Calculated properties

NaScO2 [I4_1/amd], at 1.5 GPa; PBEsol; calculated smallest direct gap: 3.469 eV
orthorhombic perovskite scandium aluminate, -1.5% uniaxial strain along [001]; PBEsol; calculated smallest direct gap: 4.855 eV